Simulation summary

With PBEsol ΔSCF on r2SCAN+rVV10 geometries, we obtain for a C atom (bonded to 3 H and C; one of 2 alike) of intact adsorbed iPrOH on Mo(110) with half a monolayer of O adsorbed at three-fold hollows in a (2×1) pattern (θ = 0.89 nm⁻²) (remark: the hole is probably overscreened in this small cell) a binding energy of the C 1s photoemission line (zero at the Fermi level, calibrated using one measured line) of 285.32 eV. With RPBE ΔSCF on r2SCAN+rVV10 geometries, we obtain for a C atom (in C2H6In; bonded to 3 H and In; one of 2 alike) of reacted InMe3 (split into C2H6In (on Al and Ni) and CH3 (on Al and Ni)) on bare (110) face of NiAl (θ = 1.08 nm⁻²) (remark: its lab check passed, but had no case like this; other products may be lower) a binding energy of the C 1s photoemission line (zero at the Fermi level, calibrated using one measured line) of 283.23 eV.